Formula, Case, Theory, Remark, Adsorption energy penalty vs. the clean surface (positive = weaker binding) [eV]
SiH3SiH2 adsorbed on Mo(110) already carrying 2.9 (CH3)3CN adsorbates per square nanometre, surface cell area 1.75 nm², optB88-vdW//rev-vdW-DF2, the same calculation in rev-vdW-DF2 missed its lab check on clean surfaces; an adsorbed state may be short-lived; the clean surface's cell may differ in width, 0.06
Ru(C2H5)Cp(CO)2 adsorbed on Ru(10-15) precovered with 8.9 NH per nm², surface cell area 1.69 nm², RPBE//rev-vdW-DF2, the same calculation in rev-vdW-DF2 missed its lab check on clean surfaces; it binds differently on the clean surface, 2.02